Simulation summary

1. near-interfacial O_i defect in an a-HfO₂/a-In₂O₃ stack, 1.7 Å into the amorphous HfO2 from interface 2, bonded to 2 In + 1 O at charge +2, bonded to 2 Hf + 1 In at charge -2: r2SCAN (remark: one site in one model; a metastable level in HSE06; includes a wider rearrangement of the stack; the defect moves or rebonds away from this site; not converged with the cell's size; the same calculation in HSE06 missed its lab check) (-1/-2) charge transition level above the a-In₂O₃ VBM 0.15 eV